DFT results

La₄CuZn (P4/mmm), (110) face, 5.2-Å-thick slab
functional: HSE12
vacuum work function: 2.78 eV

ScMn₂Al₅ (I4/mmm), (100) face, 9.8-Å-thick slab
functional: PBEsol
vacuum work function: 4.35 eV

AgCuAl₄ (P3m1), (112̄0) face, 4.2-Å-thick slab
functional: HISS
remark: doubtful: the cells may differ in a second way, such as a distortion that only some of them made, so their differences needn't come from the stated change
vacuum work function: 4.25 eV

TiW (Cmme), (110) face, 5.1-Å-thick slab
functional: BEEF-vdW
vacuum work function: 4.01 eV

MoRuGe (P6̄m2), (112̄0) face, 6.3-Å-thick slab
functional: r2SCAN
vacuum work function: 4.63 eV

Hf₂CSi (P6₃/mmc), (112̄0) face, 4.9-Å-thick slab
functional: r2SCAN
vacuum work function: 3.28 eV

Fe₂PtNi (I4/mmm), (100) face, 3.6-Å-thick slab
functional: r2SCAN+rVV10
vacuum work function: 4.74 eV

MgY₃Ir₃Zn₂ (Amm2), (010) face, 12.2-Å-thick slab
functional: PBEsol
vacuum work function: 3.06 eV

TaW₃N₄ (P6̄m2), (112̄0) face, 7.2-Å-thick slab
functional: PBEsol
vacuum work function: 4.52 eV

Ti₄Mo (P2₁/m), (001) face, 8.0-Å-thick slab
functional: HSE06
vacuum work function: 3.26 eV

Rh₄CuAl₅ (P4/mmm), (110) face, 8.4-Å-thick slab
functional: r2SCAN+SOC
vacuum work function: 4.80 eV

Rh₂B (Pnma), (010) face, 3.8-Å-thick slab
functional: WC
vacuum work function: 4.86 eV

Y4CuIn (P21/m), (010) surface, 7.0 Å film
functional: HSE06
vacuum work function: 2.62 eV

FeRh₅Pt₄ (P4/mmm), (101) face, 10.7-Å-thick slab
functional: r2SCAN
remark: not the ground state; doubtful
vacuum work function: 4.80 eV

MoIr₄Cu₃Al₄ (C2), (100) face, 4.1-Å-thick slab
functional: vdW-DF3-opt1
vacuum work function: 4.92 eV

EuTiO₃Cl (C2/m), (100) face, 9.3-Å-thick slab
functional: PBEsol+SOC
vacuum work function: 5.50 eV

Co₂ZnSn₄ (R3̄m), (101̄1) face, 10.8-Å-thick slab
functional: r2SCAN+rVV10
vacuum work function: 4.54 eV

Mg₃RhAg₂ (P3̄m1), (101̄0) face, 3.9-Å-thick slab
functional: PBEsol
remark: doubtful
vacuum work function: 3.31 eV

Ag₇Al₃ (P1̄), (001) face, 14.0-Å-thick slab
functional: HSE06
vacuum work function: 4.17 eV

Ba₂Zn (I4/mmm), (110) face, 14.3-Å-thick slab
functional: r2SCAN+SOC
vacuum work function: 2.45 eV

Fe₂Co₂Al₇ (C2/m), (010) face, 3.7-Å-thick slab
functional: PBEsol+SOC
vacuum work function: 4.21 eV

Hf₂TaSe₆ (C2/m), sheet, 1-layer slab
functional: r2SCAN-L
remark: doubtful
vacuum work function: 4.87 eV

Pd₇GaAs₂ (I4/mmm), (100) face, 7.9-Å-thick slab
functional: TM
vacuum work function: 4.62 eV

PtNi₅ (P4/mmm), (110) face, 7.3-Å-thick slab
functional: r2SCAN
vacuum work function: 5.02 eV